PBEsol ΔSCF on r2SCAN+rVV10 geometries run on α-cristobalite SiO2(101) with 4.9 Q³ silanols/nm², surface O atom (bonded to H and Si, and to In of the adsorbate; donating an H bond to O; 0.1 Å below the adsorbate-free surface's top heavy atom) beside intact adsorbed InI3, coverage 0.61 per nm² (remark: its lab check passed, but had no case like this) finished: binding energy Eb of the oxygen 1s level with respect to the vacuum level of the surface without adsorbates (calibrated to one measured line) = 538.97 eV, ΔBE(O 1s) vs. the substrate peak = 1.02 eV
PBEsol ΔSCF on r2SCAN+rVV10 geometries run on clean monoclinic HfO2(-111) surface, surface O atom (bonded to Hf, and to C of the adsorbate; 0.5 Å above the adsorbate-free surface's top heavy atom) beside reacted CF2 (split into CF (on Hf and O) and F (on Hf)), coverage 0.76 per nm² (remark: its lab check passed, but had no case like this; other products may be lower) finished: binding energy Eb of the oxygen 1s level with respect to the vacuum level of the surface without adsorbates (calibrated to one measured line) = 538.01 eV, ΔBE(O 1s) vs. the substrate peak = 2.35 eV
HSE06 ΔSCF on r2SCAN+rVV10 geometries run on amorphous Al2O3 with 7.2 OH groups/nm², surface O atom (bonded to H and 2 Al; donating an H bond to O; 2.5 Å below the adsorbate-free surface's top heavy atom) beside the adsorbed product of the step O-H* + Si2Cl6 → O-Si(SiCl3)Cl2* + HCl (SiCl3 = trichlorosilyl), coverage 0.90 per nm² (remark: its lab check passed, but had no case like this; one small patch, and a learned potential made the glass; the surface is metastable, as it has a lower form; the product may have lower forms) finished: binding energy Eb of the oxygen 1s level with respect to the vacuum level of the surface without adsorbates (calibrated to one measured line) = 537.64 eV, ΔBE(O 1s) vs. the substrate peak = 1.65 eV